Computed values

crystal; symmetry; system; measured; theory; theoretical E_g^dir [eV]
Pb₆STe₅; C2/m; -2% biaxial strain in the (010) plane; -; HSE06 hybrid DFT; 1.018
Hf₂ZrSn₂S₁₀; P3̄m1; on the lattice of Hf2ZrSn2Se10; -; HSE06+D3(BJ); 2.459
TeI₄; I4₁/amd; -; -; PBE0@PBE; 3.099
ZnTe; P6₄22; -1% biaxial strain in the (10-10) plane; unstrained ZnTe (F-43m): band gap 2.2 eV (approximate); DFT (PBEsol); 0.453